Simulation summary

formula; symmetry; system; method; remark; result
fluorine substituting for oxygen in amorphous InGaZnO4 with a low density of 5.53 g/cm³; -; O site with Ga–O = 1.87 Å and In–O = 2.11, 2.24, 2.42 Å before defect formation; HSE06 (relaxed in HSE06); "a learned potential made the glass; not checked against measurements; one site in one model; includes a lasting rearrangement of the glass"; transition level ε(+1/-1) measured down from the CBM -0.90 eV
H-terminated Si(001)-(2×1) under −1.5% in-plane strain; -; neutral Ge atom on Si's site, 2.29 nm² slab cell; r²SCAN+rVV10; -; "mean Ge–host bond length with Ge in the top atomic layer 2.40 Å; average Ge–host bond length for Ge in the second atomic layer 2.38 Å; mean length of the Ge atom's bonds to the host (in the third atomic layer (between the dimer rows)) 2.40 Å; mean length of the Ge atom's bonds to the host (in the third atomic layer (under a dimer row)) 2.37 Å; mean length of the Ge atom's bonds to the host (in the fourth atomic layer (between the dimer rows)) 2.39 Å; mean length of the Ge atom's bonds to the host (in the fourth atomic layer (under a dimer row)) 2.35 Å"
gas-phase ligand-exchange reaction AlF3 + TiCl4 → AlClF2 + TiCl3F; -; -; ωB97X-D3(BJ); -; "Al–F bond distance (reacting bond, first reactant) 1.64 Å; Al–F Mayer bond order in the first reactant (reacting bond) 1.15; net charge on the Al atom in reactant 1 by Hirshfeld partitioning 0.86 e; Ti–Cl bond length (reacting bond, second reactant) 2.16 Å; Mayer bond index for the Ti-Cl bond that reacts in the second reactant 1.20; net atomic charge of Ti in the second reactant from Hirshfeld analysis 0.42 e"
wurtzite AlN; -; complex formed by a beryllium dopant on an aluminum site and the aluminum vacancy, N↑ − N↓ equivalent to 0 μB at q = 0 and 1 μB at q = -1; DD-r²SCAN; "the spin is unsure; may be a broken-symmetry spin state; such values missed their lab check"; "lattice relaxation energy in charge state 0, starting from the relaxed structure of charge state -1 0.81 eV; Huang–Rhys factor in charge state 0, starting from the geometry of charge state -1 13; accepting-mode phonon energy ħΩ for charge state 0, along the 0/-1 configuration coordinate 56 meV; lattice relaxation energy in charge state -1, starting from the relaxed structure of charge state 0 0.66 eV; Huang–Rhys factor in charge state -1, starting from the geometry of charge state 0 10; accepting-mode phonon energy ħΩ for charge state -1, along the 0/-1 configuration coordinate 55 meV"
gas-phase ligand-exchange reaction ZrCl4 + Si2H6 → ZrHCl3 + SiH3SiH2Cl; -; -; ωB97X-D3(BJ); -; "length of the new zirconium–hydrogen bond in the first reaction product 1.82 Å; Zr–H Mayer bond order in the first product (new bond) 0.98; Hirshfeld partial charge on the Zr atom of the first product 0.64 e; length of the new silicon–chlorine bond in the second reaction product 2.06 Å; Mayer's bond order for the new silicon-chlorine bond in the second-listed product 1.11; Hirshfeld charge of the reaction-site Si atom in the second product 0.25 e"
Si(100) 2×1 with both atoms of every dimer bearing one H; -; "etch step H(g) → H (on its neighbour Si), with the surface's Si-Si parted (the first reaction of H• near the Ge-Si back bond of (*Si)2(*SiH)GeH; Ge in place of the reacting Si atom), lateral cell area of 1.18 nm²"; r²SCAN+rVV10; not checked against measurements; product energy with respect to the separated reactants -1.03 eV
He–Br pair (neutral atoms, isolated); -; lowest potential curve found, separated-atom asymptote set to zero; scalar-relativistic CCSD(T); not checked against measurements; "interaction potential at an internuclear distance of 1.3 Å 6.102 eV; interaction potential at an internuclear distance of 1.4 Å 4.363 eV; interaction potential at an internuclear distance of 1.5 Å 3.121 eV; interaction potential at an internuclear distance of 1.6 Å 2.229 eV; interaction potential at an internuclear distance of 1.8 Å 1.125 eV; interaction potential at an internuclear distance of 2 Å 0.553 eV"
CCN* → C2* + N* on the Al-terminated Al3Ti(110) surface; -; -; harmonic transition-state theory on rev-vdW-DF2; this method missed its lab check on barriers; "log10(kf/s⁻¹) at 200 °C -2.1; log10(kf/s⁻¹) at 300 °C 0.6; log10(kf/s⁻¹) at 400 °C 2.4; common logarithm of the rate constant of the back reaction in s⁻¹ per site, at 300 °C and unit coverages 1.4"
gas-phase dissociative ionization e⁻ + SeEtF → SeF⁺ + C2H5 + 2 e⁻; -; -; CCSD(T)//ωB97X-D3(BJ); not checked against measurements; 0 K thermochemical threshold energy 12.47 eV
orthorhombic (Pca2_1) Hf0.5Zr0.5O2(111) ferroelectric capacitor with Ru(0001) electrodes at zero bias; -; 6 cation planes thick, ordered alloy, hcp Ru strained to fit the film, abrupt single-domain model, polarization counted from cubic fluorite, with Ta in place of all the outermost cations and 1/2 O added for each outermost cation at its top interface, polarized away from the top interface; RPBE on r²SCAN+rVV10 geometries; the same calculation in HSE06 missed its lab check; "electron Schottky barrier height with polarization pointing away from the interface 1.06 eV; electron barrier height for polarization directed toward the interface 1.85 eV; hole barrier Φh at the interface with negative bound polarization charge 3.09 eV; hole SBH at the interface on the head side of the polarization vector 2.29 eV"
bare α-Al2O3(0001); -; "band of the antisymmetric deformation of CH3 bonded to Si (mixed with the antisymmetric deformation of CH3 bonded to N; 6 modes per cell) at the reacting site after the step SiMe3(NMe2) → SiMe3* + NMe2*, 1.4 nm² cell"; DFT-PBEsol; "such values missed their lab check in r2SCAN+rVV10; the product may have lower forms"; harmonic freq. (intensity-weighted avg.) 1381 1/cm
WSi2; I4/mmm, tetragonal; magnesium diffusion via vacancies, on the Si sublattice, in a pair with one Si vacancy; RPBE on r²SCAN geometries; "not checked against measurements; may not be converged with the cell's size"; solute–vacancy binding energy (positive = attractive) -0.10 eV
amorphous SiO2 with 4.1 OH/nm²; -; "tricarbonyl(2,3-dimethylbutadiene)ruthenium adsorbed on a full inhibitor layer of bis(dimethylamino)dimethylsilane (bound by SiMe2(NMe2)2 + H* → SiC4H12N* + C2H7N; 2.1 per nm²), less one molecule per cell,, 1.45 nm² supercell, gas pressure 10 Pa"; transition-state theory on HSE06-D3(BJ)//r²SCAN+rVV10; "not checked against measurements; one patch of a glass that a learned potential made; the reference layer relaxed to a lower form; the slab has a lower form; with estimated vibrations"; log₁₀ of the equilibrium fractional surface coverage of the undissociated molecule at 250 °C, reactions excluded -8.5
amorphous In-Ga oxide (In:Ga = 3:1); -; "O atom (bonded to 2 In and 1 Ga; 2.69 Å from the defect) at an O vacancy holding one H (charge +1; as H on metal; the missing O was bonded to 3 In and 1 Ga; nearest metals In at 2.1 Å, In at 2.4 Å, In at 2.5 Å, Ga at 3.2 Å and Ga at 3.4 Å)"; LAK on r²SCAN geometries; "such values missed their lab check; a learned potential made the glass; includes a lasting rearrangement of the glass"; ¹⁷O QCC (C_Q) 5.27 MHz
reaction of MoBr* with H* forming Mo* and HBr* on Mo(111); -; -; RPBE//rev-vdW-DF2; "probably too high; no saddle, and the path may rise further; the top lies below the separated reactants or products"; proposed-path barrier height with the reactants adsorbed far apart as the zero of energy 2.39 eV
tetragonal (P42/nmc) ZrO2 with Ga on 3.12% of the cation sites and Ta on 3.12% of the cation sites; -; stress-free, one quasi-random Zr30GaTaO64 cell; r²SCAN+rVV10; -; "density 6.214 g/cc; effective polar vibrational mode frequency 199 1/cm"